Calculated properties

[LDA] ordered Sn₀.₄Ge₀.₂Si₀.₄ (#166), ε_biax = +1.6% in the (0001) plane: DOS near EF (about ±0.2 eV) = 0.129 states/eV per atom, E_strain = 5.084 meV atom⁻¹, mean in-plane normal stress in the tension-positive convention = 1.925 GPa
[v2-sregTM] CdGa (#187): DOS near EF (about ±0.2 eV) = 0.400 states/eV per atom
[SCAN] A15 Zr₃Au (#223): DOS near EF (about ±0.2 eV) = 0.912 states/eV per atom
[GGA-PBEsol] BaMg₂AgAu (#107): DOS near EF (about ±0.2 eV) = 0.501 states/eV per atom, VRH shear modulus G = 17.02 GPa, Young's modulus (Voigt–Reuss–Hill average) = 45.47 GPa, elastic stiffness constant C11 = 60.95 GPa, elastic stiffness constant C12 = 35.85 GPa, elastic stiffness constant C13 = 38.54 GPa